Calculated properties

Re$_2$CN$_3$ (P2$_1$) by DFT (r2SCAN) -> formation energy per atom 0.40 eV/atom
Zr$_3$TiN$_5$ (C2/m) by DFT (r2SCAN) -> formation energy per atom -1.80 eV/atom
Ba$_3$YWAs$_5$ (P$\bar{1}$) by DFT (r2SCAN) -> formation energy per atom -1.11 eV/atom
CuTiSbS$_4$ (I$\bar{4}$2d) by r2SCAN+rVV10 -> formation energy per atom -0.82 eV/atom
CaTiN$_2$ (I4$_1$/amd) by DFT (r2SCAN) -> formation energy per atom -1.43 eV/atom
Pd$_3$S$_8$ (R$\bar{3}$) by DFT (r2SCAN) -> formation energy per atom -0.23 eV/atom
BiRuF$_7$ (Pnnm) by r2SCAN+rVV10 -> formation energy per atom -2.25 eV/atom
Au$_2$IrWSe$_6$ (P2$_1$) by r2SCAN+rVV10 -> formation energy per atom -0.23 eV/atom
ScHf3N5 (P63/mmc) by DFT (r2SCAN) -> formation energy per atom -1.84 eV/atom
LaNb$_3$Ga$_2$B$_6$ (C2/m), non-spin-polarized by DFT (r2SCAN) -> formation energy per atom -0.49 eV/atom
Hf$_3$WN$_6$ (Cmc2$_1$) by DFT (r2SCAN) -> formation energy per atom -1.43 eV/atom
Ti$_2$AlN MAX phase by DFT (r2SCAN) -> formation energy per atom -1.29 eV/atom
Cs$_3$KLiInSn$_3$ (Cc) by DFT (r2SCAN) -> formation energy per atom -0.37 eV/atom
Sc4As2S3 (P21/m) by r2SCAN+rVV10 -> formation energy per atom -1.90 eV/atom
RuNb$_2$O$_5$ (Cm) by DFT (r2SCAN) -> formation energy per atom -2.44 eV/atom
Mg$_3$TiO$_5$ (P3) by DFT (r2SCAN) -> formation energy per atom -3.06 eV/atom